{"compound": "Li₇Ge₂", "space_group": "Cmmm, orthorhombic", "method": "DFT (r2SCAN)", "electrons per atom (filled shells, Ge 4s)": 1.6, "band centre from the Fermi level (filled shells, Ge 4s) [eV]": -8.14, "electrons per atom (filled shells, Ge 4p)": 4.1, "band centre from the Fermi level (filled shells, Ge 4p) [eV]": -1.93}